{"formula": "In-substituted GaN (P63mc, Ga-site dopant fraction 6.25%, dopant concentration 2.7×10²¹ cm⁻³)", "case": "periodic array of neutral dopants, at the undoped r2SCAN lattice, no spin-orbit coupling", "xc": "TASK on r2SCAN geometries", "remark": "not checked against measurements", "dopant scattering strength for electrons 1.21 eV from the band edge at scattering vector 0.61 Å⁻¹, as rms matrix element times cell volume [eV Å³]": 45}
{"formula": "GaSb (F-43m) with a substitutional selenium concentration of 1.1×10²¹ cm⁻³ (6.25% of the antimony sublattice)", "case": "periodic array of neutral dopants, at the undoped r2SCAN+rVV10 lattice, no spin-orbit coupling", "xc": "HSE06 on r2SCAN geometries", "remark": "not checked against measurements", "dopant scattering strength for electrons 0.17 eV from the band edge at scattering vector 1.03 Å⁻¹, as rms matrix element times cell volume [eV Å³]": 98}
{"formula": "CdTe (F-43m) with Al on 1.56% of the Cd sites (2.3×10²⁰ cm⁻³)", "case": "periodic array of neutral dopants, at the undoped r2SCAN+rVV10 lattice, no spin-orbit coupling", "xc": "TASK on r2SCAN geometries", "remark": "not checked against measurements", "dopant scattering strength for electrons 0.82 eV from the band edge at scattering vector 0.42 Å⁻¹, as rms matrix element times cell volume [eV Å³]": 150}
{"formula": "bromine-doped cubic ZnS (space group F-43m), 6.25% S-site substitution, 1.6×10²¹ cm⁻³", "case": "periodic array of neutral dopants, at the undoped r2SCAN lattice, no spin-orbit coupling", "xc": "LAK on r2SCAN geometries", "remark": "not checked against measurements", "dopant scattering strength for electrons 1.21 eV from the band edge at scattering vector 1.17 Å⁻¹, as rms matrix element times cell volume [eV Å³]": 14}